Computed values

Calculations on a neutral Zn vacancy (4-fold site) in BaPtZn3 [I4mm] (25-atom cell) with r²SCAN yield a mean outward NN displacement Δr around the defect of 0.120 Å and a maximum atomic displacement in the host lattice of 0.286 Å.

Calculations on neutral Ga_Al in ordered In0.5Ga0.25Al0.25As [R3m, No. 160] (32-atom cell) with r²SCAN yield a mean outward NN displacement Δr around the defect of 0.006 Å and a maximum atomic displacement in the host lattice of 0.008 Å.

Calculations on neutral Pt_Ca in CaPt2Y [P4/mmm, No. 123] (32-atom cell) with r²SCAN yield a mean outward NN displacement Δr around the defect of -0.094 Å and a maximum atomic displacement in the host lattice of 0.171 Å.

Calculations on a neutral Ni-on-Co antisite in CoNi5Si6 [Pmm2] (48-atom cell) with r²SCAN yield a mean outward NN displacement Δr around the defect of 0.030 Å and a maximum atomic displacement in the host lattice of 0.038 Å.